First-principles data

- Li2W2O7 (space group P-1): HSE06, of the electrons alone, at long wavelengths Δn 0.185, index of refraction 1.815
- Sr2CaWO6 (space group Pmmn): r2SCANh, of the electrons alone, at long wavelengths Δn 0.034, index of refraction 1.941